Simulation summary

We ran r²SCAN on Ti₄Ru₇As₆ (Im3̄m) and found that its incompressibility is 209 GPa.
We ran r2SCAN+D4 on Zr₂N₃H₂ (R3̄m) and found that its cell volume per atom is 10 Å³ per atom.
We ran r²SCAN on wurtzite AlP(101̄0) and found that its ionization potential (IP) is 5.9 eV.
When KBa₂Y(CN₂)₄ (P422) is calculated with r²SCAN, the incompressibility is 69 GPa.
When the (10-10) surface of Pd3Pt3BeSb2 (P-62m) (slab: large) is calculated with the study of adsorption in BEEF-vdW (on RPBE's structures), the BEEF-vdW error estimate for E_ads(O) is 0.24 eV, the Bayesian error estimate for the OH adsorption energy (BEEF-vdW) is 0.19 eV and the BEEF-vdW ensemble uncertainty in the adsorption energy difference between O and OH is 0.12 eV.
We ran the study of a defect (r2SCAN, against HSE06's band edges) on H in an interstitial position (Hᵢ) in CuBe₂InTe₄ (I4̄2m) and found that its defect formation energy E_f (EF at midgap, most favorable chemical potentials) is 1.80 eV.
We ran r²SCAN on LiMg₇B₁₆ (P6/mmm) and found that its mass density is 2.56 g/cm³, its decomposition energy (negative if stable) is 28 meV atom⁻¹, its E_coh per atom is 4.86 eV atom⁻¹ and its density of states at the Fermi level is 0.21 per eV per atom.
We ran r²SCAN on Zr₃Si₂S (Pmmn) and found that its ΔHf is -1.2 eV atom⁻¹.
When defect chalcopyrite ZnAl₂Te₄(101) is calculated with r2SCAN+rVV10, the surface formation energy is 0.6 J/m^2.
When LiCuZnGeS₄ (I4̄) is calculated with HSE, the ΔHf is -0.8 eV atom⁻¹.
When ordered LiSrSb₀.₇₅As₀.₂₅(021) (Pmn2₁) is calculated with r2SCAN+rVV10, the surface formation energy is 0.8 J/m^2.
When Na₃CaCuMo₃O₁₂(110) (Ia3̄) is calculated with r²SCAN (remark: perhaps lowered by a distortion), the surface formation energy is 0.5 J/m^2.
When L12 Zr₃Al is calculated with derived from r2SCAN, and from the RPA on the lowest face (on RPBE's orbitals, with r2SCAN's relaxation), the shear modulus–atomic spacing product normalised to the RPA surface energy γ_RPA is 8.4.
When TiVC (R3̄m) is calculated with r²SCAN, the shear modulus G is 76 GPa and the Young's modulus E is 201 GPa.
When ordered Rb₀.₅Na₀.₅CuTe (P3̄m1) is calculated with r²SCAN, the ΔHf is -0.6 eV atom⁻¹.
We ran r²SCAN on ZrPt (P6₃/mmc) and found that its ΔHf is -0.9 eV atom⁻¹. When ZrPt (Cmcm) is measured, the formation enthalpy is -190 kJ/mol, or -0.99 eV/atom.
We ran DD-RSH-CAM with spin-orbit coupling on Na₂ScInSe₄ (P2/m) and found that its computed Eg^dir − Eg (DD-RSH-CAM) is 0.26 eV.
We ran GGA-PBEsol on PdPt₃Hg₄(301) (P4/mmm) and found that its vacuum work function is 4.8 eV.
When SrPmCdF₇ (P1̄) is calculated with r2SCAN+rVV10, the cell volume per atom is 14 Å³ per atom.
When H in an interstitial position (Hᵢ) in P₃O₆N (P6̄2c) is calculated with the study of a defect (r2SCAN, against HSE06's band edges, with one trapped carrier's self-interaction removed), the defect formation energy E_f (EF at midgap, most favorable chemical potentials) is 0.81 eV.
We ran HSE on GaAsO₄ (Pnma) and found that its computed smallest direct gap is 4.81 eV.
We ran r2SCAN+rVV10 on RbAsS₃ (Immm) and found that its cell volume per atom is 28 Å³ per atom.
We ran r2SCAN+rVV10 on Pb₈Bi₉Te₉(010) (Imm2) and found that its surface formation energy is 0.3 J/m^2.
We ran r²SCAN on VRu₃Ir₂ (P6̄2m) and found that its cell volume per atom is 14 Å³ per atom.